Computed values

[hybrid DFT (HSE06)] cubic Y2O3 (space group Ia-3, no. 206), complex of hafnium substituting for yttrium and aluminum substituting for yttrium, charge 0, spin 1/2, on the Y site with 6 O at a mean 2.28 Å and the Y site with 6 O at a mean 2.28 Å, about C1 symmetry, nucleus: Al with 4 O at 1.81 to 1.88 Å, part of the defect, 3.37 Å from the atom with the most spin: quadrupole coupling eQVzz/h of ²⁷Al = 14.0 MHz, field-gradient asymmetry η = 0.24, net spin on the atom (in its Voronoi cell) = 0.003 electrons, net s spin on the atom (in its PAW sphere) = 0.002 electrons, net p spin on the atom (in its PAW sphere) = 0.001 electrons
[DFT (PBEsol)] amorphous Ru72W18C10, melt-quenched (remark: one sample is partly crystalline; a learned potential made the glass): density of states at the Fermi level = 0.84 states/(eV atom)
[LAK on r²SCAN geometries] amorphous In-Ga-Zn oxide (In:Ga:Zn = 1:4:1), O atom (bonded to 1 In and 2 Ga at 1.80 to 2.16 Å), defect-free, quenched sample 8 (remark: such values missed their lab check; a learned potential made the glass): quadrupole coupling C_Q of ¹⁷O = 5.18 MHz
[RPBE on r²SCAN geometries] GaN (space group P6_3mc, no. 186), Ga primary knock-on atom (PKA), wurtzite, PKA bonded to 4 N, 192-atom supercell at 0 K, recoil direction [0.91 -0.22 -0.69 -1], 48° from the direction to a bonded neighbor, impact parameter 0.9 Å with the N atom 4.5 Å ahead, single trajectory at a PKA energy of 29.7 eV (remark: not checked against measurements): potential energy over the perfect crystal's (at the trajectory's highest frame) = 21.85 eV